Calculated properties

When a single gas-phase pair of neutral B and W atoms (for the lowest-energy unrestricted determinant found) is calculated with scalar-relativistic r2SCAN, the net number of unpaired electrons at 1 Å is 3, the net number of unpaired electrons at 1.1 Å is 3, the net number of unpaired electrons at 1.2 Å is 3, the net number of unpaired electrons at 1.6 Å is 3 and the net number of unpaired electrons at 1.8 Å is 3.
We ran scalar-relativistic r2SCAN on a single gas-phase pair of neutral Ag and Lu atoms (for the lowest-energy unrestricted determinant found) (remark: spin-contaminated, so the true ground state's may differ) and found that its net number of unpaired electrons at 0.4 Å is 0.00.
When a single gas-phase pair of neutral Hf and Au atoms (for the lowest-energy unrestricted determinant found) is calculated with scalar-relativistic ωB97M-V (remark: unlike r2SCAN's), the net number of unpaired electrons at 0.8 Å is 1, the net number of unpaired electrons at 1.4 Å is 1 and the net number of unpaired electrons at 1.5 Å is 1.
When a single gas-phase pair of neutral V and Ru atoms (for the lowest-energy unrestricted determinant found) is calculated with scalar-relativistic r2SCAN, the net number of unpaired electrons at 1.2 Å is 1, the net number of unpaired electrons at 1.3 Å is 1, the net number of unpaired electrons at 1.4 Å is 1, the net number of unpaired electrons at 1.5 Å is 1 and the net number of unpaired electrons at 1.6 Å is 1.
We ran scalar-relativistic r2SCAN on an isolated pair of neutral Ag and I atoms (lowest electronic state found, spin-unrestricted) and found that its net number of unpaired electrons at 1.6 Å is 0.00, its net number of unpaired electrons at 1.8 Å is 0.00, its net number of unpaired electrons at 2 Å is 0.00, its net number of unpaired electrons at 2.2 Å is 0.00 and its net number of unpaired electrons at 2.4 Å is 0.00.
When a system of two uncharged Sr atoms in free space (for the lowest-energy unrestricted determinant found) is calculated with scalar-relativistic r2SCAN, the net number of unpaired electrons at 0.35 Å is 0.00, the net number of unpaired electrons at 0.4 Å is 0.00, the net number of unpaired electrons at 0.45 Å is 0.00, the net number of unpaired electrons at 0.5 Å is 2, the net number of unpaired electrons at 0.6 Å is 0.00 and the net number of unpaired electrons at 0.7 Å is 0.00.
When a single gas-phase pair of neutral Na and Cl atoms (for the lowest-energy unrestricted determinant found) is calculated with scalar-relativistic Hartree-Fock (remark: unlike r2SCAN's), the net number of unpaired electrons at 0.125 Å is 2, the net number of unpaired electrons at 0.15 Å is 2, the net number of unpaired electrons at 0.2 Å is 2, the net number of unpaired electrons at 0.25 Å is 2 and the net number of unpaired electrons at 0.3 Å is 2.
When a single gas-phase pair of neutral N and Re atoms (for the lowest-energy unrestricted determinant found) is calculated with scalar-relativistic LDA (remark: unlike r2SCAN's), the net number of unpaired electrons at 1.3 Å is 2, the net number of unpaired electrons at 1.4 Å is 2 and the net number of unpaired electrons at 1.5 Å is 2.
When a single gas-phase pair of neutral Y and Hg atoms (for the lowest-energy unrestricted determinant found) is calculated with scalar-relativistic Hartree-Fock (remark: unlike r2SCAN's), the net number of unpaired electrons at 0.4 Å is 5, the net number of unpaired electrons at 0.6 Å is 3, the net number of unpaired electrons at 0.8 Å is 3, the net number of unpaired electrons at 0.9 Å is 3, the net number of unpaired electrons at 1 Å is 3 and the net number of unpaired electrons at 1.1 Å is 3.
We ran scalar-relativistic CCSD(T) on a single gas-phase pair of neutral C and Cd atoms (for the lowest-energy unrestricted determinant found) (remark: unlike r2SCAN's) and found that its net number of unpaired electrons at 0.15 Å is 0.00.
We ran scalar-relativistic r2SCAN on a single gas-phase pair of neutral Ta and Ir atoms (for the lowest-energy unrestricted determinant found) and found that its net number of unpaired electrons at 0.45 Å is 2, its net number of unpaired electrons at 0.5 Å is 0.00, its net number of unpaired electrons at 0.6 Å is 2, its net number of unpaired electrons at 0.7 Å is 4, its net number of unpaired electrons at 1 Å is 2 and its net number of unpaired electrons at 1.1 Å is 2.
When an isolated pair of neutral Zr and In atoms (lowest electronic state found, spin-unrestricted) is calculated with scalar-relativistic LDA (remark: unlike r2SCAN's), the net number of unpaired electrons at 2.2 Å is 1.
We ran scalar-relativistic Hartree-Fock on a single gas-phase pair of neutral N and P atoms (for the lowest-energy unrestricted determinant found) (remark: unlike r2SCAN's) and found that its net number of unpaired electrons at 0.8 Å is 2.
We ran scalar-relativistic MP2 on a single gas-phase pair of neutral Br and I atoms (for the lowest-energy unrestricted determinant found) (remark: unlike r2SCAN's) and found that its net number of unpaired electrons at 0.35 Å is 0.00.
When a single gas-phase pair of neutral Ni and W atoms (for the lowest-energy unrestricted determinant found) is calculated with scalar-relativistic Hartree-Fock (remark: unlike r2SCAN's), the net number of unpaired electrons at 0.7 Å is 6.
When a single gas-phase pair of neutral Mg and Co atoms (for the lowest-energy unrestricted determinant found) is calculated with scalar-relativistic r2SCAN, the net number of unpaired electrons at 0.45 Å is 1, the net number of unpaired electrons at 0.5 Å is 1, the net number of unpaired electrons at 0.6 Å is 1, the net number of unpaired electrons at 0.7 Å is 1, the net number of unpaired electrons at 0.8 Å is 1 and the net number of unpaired electrons at 0.9 Å is 1.
We ran scalar-relativistic r2SCAN on an isolated pair of neutral Mg and Tl atoms (lowest electronic state found, spin-unrestricted) and found that its net number of unpaired electrons at 0.25 Å is 1, its net number of unpaired electrons at 0.3 Å is 1, its net number of unpaired electrons at 0.35 Å is 1, its net number of unpaired electrons at 0.4 Å is 1, its net number of unpaired electrons at 0.45 Å is 1 and its net number of unpaired electrons at 0.5 Å is 1.
When an isolated pair of neutral He and Co atoms (lowest electronic state found, spin-unrestricted) is calculated with scalar-relativistic MP2 (remark: unlike r2SCAN's), the net number of unpaired electrons at 1.3 Å is 3.
When a single gas-phase pair of neutral Zn and Tl atoms (for the lowest-energy unrestricted determinant found) is calculated with scalar-relativistic r2SCAN, the net number of unpaired electrons at 2.6 Å is 1.
When a single gas-phase pair of neutral Ga and Mo atoms (for the lowest-energy unrestricted determinant found) is calculated with scalar-relativistic ωB97M-V (remark: unlike r2SCAN's), the net number of unpaired electrons at 1.3 Å is 1.
When a single gas-phase pair of neutral B and Hg atoms (for the lowest-energy unrestricted determinant found) is calculated with scalar-relativistic r2SCAN, the net number of unpaired electrons at 1.1 Å is 1, the net number of unpaired electrons at 1.2 Å is 1, the net number of unpaired electrons at 1.3 Å is 1, the net number of unpaired electrons at 1.4 Å is 1, the net number of unpaired electrons at 1.5 Å is 1 and the net number of unpaired electrons at 1.6 Å is 1.
When a single gas-phase pair of neutral Cd and Sn atoms (for the lowest-energy unrestricted determinant found) is calculated with scalar-relativistic LDA (remark: unlike r2SCAN's), the net number of unpaired electrons at 0.5 Å is 2.
When an isolated pair of neutral Mo and Lu atoms (lowest electronic state found, spin-unrestricted) is calculated with scalar-relativistic r2SCAN, the net number of unpaired electrons at 0.8 Å is 1, the net number of unpaired electrons at 0.9 Å is 1, the net number of unpaired electrons at 1 Å is 1, the net number of unpaired electrons at 1.1 Å is 1, the net number of unpaired electrons at 1.2 Å is 1 and the net number of unpaired electrons at 1.3 Å is 1.
When a single gas-phase pair of neutral Ca and Cd atoms (for the lowest-energy unrestricted determinant found) is calculated with scalar-relativistic PBE0 (remark: unlike r2SCAN's), the net number of unpaired electrons at 0.45 Å is 2 and the net number of unpaired electrons at 2.4 Å is 0.00.